DFT results

orthorhombic La2CeNiPt2Sn3 in Amm2, recoil-free γ-ray resonance absorption by tin-119 by r2SCAN -> site-averaged isomer shift δIS (CaSnO3 or SnO2 reference) 1.87 mm/s
tetragonal Pd15InSn4 in P4/mmm, recoil-free γ-ray resonance absorption by tin-119 by r2SCAN -> site-averaged isomer shift δIS (CaSnO3 or SnO2 reference) 1.69 mm/s
monoclinic PdAuSn4 in P21/c, recoil-free γ-ray resonance absorption by tin-119 by r2SCAN -> site-averaged isomer shift δIS (CaSnO3 or SnO2 reference) 2.37 mm/s
rhombohedral ScZrPd2Sn2 in R3m, recoil-free γ-ray resonance absorption by tin-119 by r2SCAN -> site-averaged isomer shift δIS (CaSnO3 or SnO2 reference) 1.62 mm/s
orthorhombic YSn5 in Pmmn, recoil-free γ-ray resonance absorption by tin-119 by r2SCAN -> site-averaged isomer shift δIS (CaSnO3 or SnO2 reference) 2.52 mm/s
orthorhombic Sc5Zr5Sn6 in Amm2, recoil-free γ-ray resonance absorption by tin-119 by r2SCAN -> site-averaged isomer shift δIS (CaSnO3 or SnO2 reference) 1.73 mm/s
hexagonal Ca3Cu8Sn4 in P63mc, recoil-free γ-ray resonance absorption by tin-119 by r2SCAN -> site-averaged isomer shift δIS (CaSnO3 or SnO2 reference) 1.66 mm/s
Ca5Ag2Sn5 in C2/m, 119Sn Mössbauer spectrum by r2SCAN -> site-averaged isomer shift δIS (CaSnO3 or SnO2 reference) 2.01 mm/s